Calculated properties

Compound, Symmetry, System, Functional, Remark, Result
α-quartz silicon dioxide, "P3_221, #154", "C-As pair (C_O–As_Si), net spin moment: 1 μB for charge +2, 0 μB for charge +1", HISS, it has rearranged away from the named sites; the same atoms are lower as another defect, ΔQ (+2/+1) 3.00 amu^½ Å; ΔR_max between charge states +2 and +1 0.22 Å
monoclinic gallium(III) oxide, -, "vacancy-Zr pair (V_O–Zr_Ga), mean bond lengths 2.00 Å to the 6 O neighbours of the Ga site and 1.87 Å to the 3 Ga neighbours of the O site, net magnetization 0 μB at charge +1 and 1 μB at charge 0", HSE06, the pair isn't bound at some charges, ΔQ (+1/0) 4.13 amu^½ Å; ΔR_max between charge states +1 and 0 0.33 Å
HfZrO4, Pc, "Ta on Hf's site next to interstitial H, net spin 1 μB at charge +1 and 0 μB at charge 0, in a metastable form at charge +1", HSE06, one charge is never the lowest (negative U), ΔQ (+1/0) 4.50 amu^½ Å; ΔR_max between charge states +1 and 0 0.89 Å
monoclinic HfO2, P21/c, "Sn on Hf's site next to interstitial H, net spin 0 μB at charge -1 and 1 μB at charge -2, in a metastable form at charge -2", DD-r2SCAN, one charge is never the lowest (negative U); the pair isn't bound at some charges, ΔQ (-1/-2) 2.27 amu^½ Å; ΔR_max between charge states -1 and -2 0.24 Å
4H-SiC, P63mc, "S on C's site next to a vacancy of Si, on the hexagonal site of Si and the quasi-cubic site of C, net spin 1 μB at charge +1 and 2 μB at charge 0", HSE06, the spin is unsure; may be a broken-symmetry spin state, ΔQ (+1/0) 0.87 amu^½ Å; ΔR_max between charge states +1 and 0 0.12 Å
sapphire (aluminum oxide), -, "H-Ga pair (H_i–Ga_Al), total spin moment of 1 μB in the -2 charge state and 0 μB in the -3 charge state, with a metastable structure in the -2 charge state", DD-r2SCAN, it has rearranged away from the named sites; the pair isn't bound at some charges, ΔQ (-2/-3) 2.06 amu^½ Å; ΔR_max between charge states -2 and -3 0.27 Å